Simulation summary

We ran DFT-PBEsol on the (10-10) facet of WN (tungsten mononitride) [P6_3/mmc] (7.3 Å thick layer) and found that its work function Φ is 4.9 eV. Experimentally, WN (phase not stated) has a work function of 5 eV. When the neutral point defect V_O in NaOH (sodium hydroxide) [Pbcm] (periodic cell with 24 atoms) is calculated with DFT-PBEsol, the average outward relaxation of the first-neighbor shell around the defect is -1.110 Å and the largest atomic shift in the host crystal is 1.120 Å. We ran PET-OMat-S (machine-learned potential) on the neutral point defect V_Ge (site 3 of 15) in Ge15Si [P3m1] (silicon-rich, 48 atoms/cell) and found that its defect formation energy is 2.4 eV. When the Cu-Zn compound Cu6Zn [R-3m] is calculated with DFT-PBEsol, the a is 2.553 Å, the c-axis lattice parameter is 43.34 Å, the density is 9.097 g/cm³, the nearest-neighbor distance averaged over all atoms is 2.521 Å and the min. internuclear distance is 2.515 Å.